Y2RuNi intermetallic [#225], (110) facet, 4.7 Å thick film; HSE06; calculated band gap 0.00 eV
Pd2AgZn6 [P-62m], (10-10) surface, 6.4 Å film; r2SCAN+SOC (remark: doubtful: it includes the strain energy of another functional's geometry); surface energy per unit area 1.23 J/m²
Si2GeSn [P2/m]; MS-B86bl; calculated band gap 0.00 eV
Ga1 Ge2 Ni8 Si1 Sr4 [#6]; PET-OMat-S (machine-learned potential); Hill shear modulus 25.56 GPa; Young's modulus (Voigt–Reuss–Hill average) 67.23 GPa; highest Γ-point phonon frequency of the simulation cell 364.9 1/cm; excess enthalpy over a mechanical mixture of P21/m Sr2Ni4GaGe and P21/m Sr2Ni4SiGe 1.366 meV/atom; polycrystalline Poisson's ratio ν (Hill average) 0.315; speed of sound (longitudinal, polycrystalline) 4.059 km s⁻¹
magnesium lead sulfide (Mg3Pb4S7) [#166]; HISS+SOC; calculated electronic gap between occupied and empty levels 0.174 eV
Nb3W3PtAl [R3]; PET-OMat-S (machine-learned potential); incompressibility 211 GPa
Mn4CoPd2Ni intermetallic [#139]; MACE-MPA-0 (machine-learned potential); ΔE_f -0.06 eV atom⁻¹
TaO2I [Cmcm]; rev-vdW-DF2; ΔE_f -2.39 eV atom⁻¹
Ag4 O8 Si1 Sn1 Zn2 [#1]; HSE06; mass density 6.116 g/cm³; mean nearest-neighbour distance 1.956 angstrom; cell length a 5.572 angstrom; unit cell dimension b 5.686 angstrom; lattice parameter c 7.175 angstrom; mean nearest-neighbour (NN) distance of silicon for a coordination number of 4 1.643 angstrom
ytterbium cadmium sulfide (Yb2CdS4) [#141], Bi-for-Cd substitution, sublattice concentration 1/4; MACE-MPA-0 (machine-learned potential); energy of substitution -0.90 eV
Bi3 In3 S1 Se7 [#160]; r2SCAN; average DOS within approximately ±0.4 eV of the Fermi level 0.240 states/eV per atom; excess enthalpy over a mechanical mixture of R-3m In3Bi3Se8 and R-3m In3Bi3S8 2.103 meV/atom
Nb1 Rb3 S2 Te2 [#42]; PBEsol; ΔE_f -0.99 eV atom⁻¹
Cs2GeCl5Br [I4mm], (100) surface, 7.3 Å film; r2SCAN; IP 7.01 eV
Sn2HgBi2 intermetallic [#2], (001) facet, 5.7 Å thick film; MACE-MPA-0 (machine-learned potential); surface energy per unit area 0.43 J/m²
rock-salt TaC [#225], Pt-for-Ta substitution, sublattice concentration 1/16; r2SCAN; energy of substitution 5.61 eV
yttrium sulfide (YS2) [#12], (010) facet, 4.3 Å thick film; HSE06; calculated lowest direct bandgap 3.144 eV